Simulation summary

DFT-PBEsol run on ordered Hf0.5Zr0.5RhSb (space group R3m) finished: direction-averaged hole mass mh (harmonic mean) = 0.407 m0, G_Hill = 69.36 GPa, Hill Young's modulus EH = 181.0 GPa, elastic stiffness coefficient c11 = 248.6 GPa, elastic stiffness coefficient c12 = 108.6 GPa
PBEsol+SOC run on Cs2PdBr3Cl (space group Amm2) finished: direction-averaged hole mass mh (harmonic mean) = 3.282 m0
WC run on MgAs2 (space group I4_122) finished: direction-averaged hole mass mh (harmonic mean) = 0.241 m0
DFT-PBEsol run on Cs2NaRhCl6 (space group Fm-3m) finished: direction-averaged hole mass mh (harmonic mean) = 3.135 m0, G_Hill = 13.20 GPa, Hill Young's modulus EH = 33.48 GPa, elastic stiffness coefficient c11 = 44.75 GPa, elastic stiffness coefficient c12 = 13.65 GPa
r2SCAN+D3(BJ) run on Mg3Te2Se (space group Immm) finished: direction-averaged hole mass mh (harmonic mean) = 0.504 m0
DFT (r2SCAN) run on HfSiC2 (space group Pmc2_1) finished: direction-averaged hole mass mh (harmonic mean) = 0.444 m0
r2SCAN+rVV10 run on SrGa2S2Se2 (space group Cccm) finished: direction-averaged hole mass mh (harmonic mean) = 0.751 m0
DFT-PBEsol run on RbLaTl2I6 (space group R3) finished: direction-averaged hole mass mh (harmonic mean) = 0.823 m0, G_Hill = 2.22 GPa, Hill Young's modulus EH = 6.24 GPa, elastic stiffness coefficient c11 = 15.67 GPa, elastic stiffness coefficient c12 = 12.59 GPa
DFT (LDA) run on NaLiCd3O4 (space group Cm) (remark: doubtful) finished: direction-averaged hole mass mh (harmonic mean) = 0.581 m0
DFT-PBEsol run on PbCdSe2 (space group R3m) finished: direction-averaged hole mass mh (harmonic mean) = 0.635 m0
DFT (r2SCAN) run on K4Na2PBi (space group P-6m2) finished: direction-averaged hole mass mh (harmonic mean) = 0.414 m0
mBJ run on NaSrZnBi (space group F-43m) finished: direction-averaged hole mass mh (harmonic mean) = 0.204 m0
DFT-PBEsol run on MgCdZnSe2S (space group C2) finished: direction-averaged hole mass mh (harmonic mean) = 0.340 m0, G_Hill = 18.98 GPa, Hill Young's modulus EH = 51.28 GPa, highest phonon frequency at q = 0 for the cell used in the calculation = 338.6 cm-1, excess enthalpy over a mechanical mixture of Imm2 MgCdZnS3 and Imm2 MgCdZnSe3 = 6.866 meV atom⁻¹, ν_VRH = 0.351
DFT (r2SCAN) run on ordered Ca2Zn0.5Cd0.5As2 (space group Cm) finished: direction-averaged hole mass mh (harmonic mean) = 0.310 m0, highest phonon frequency at q = 0 for the cell used in the calculation = 250.9 cm-1, excess enthalpy over a mechanical mixture of Cmc21 Ca2CdAs2 and Cmc21 Ca2ZnAs2 = 4.455 meV atom⁻¹
DFT (r2SCAN) run on Fr2KYI6 (space group Fm-3m) (remark: doubtful) finished: direction-averaged hole mass mh (harmonic mean) = 1.311 m0
DFT-PBEsol run on CsLiI2 (space group P4/nmm) finished: direction-averaged hole mass mh (harmonic mean) = 0.608 m0, G_Hill = 3.74 GPa, Hill Young's modulus EH = 10.21 GPa, elastic stiffness coefficient c11 = 18.99 GPa, elastic stiffness coefficient c12 = 18.53 GPa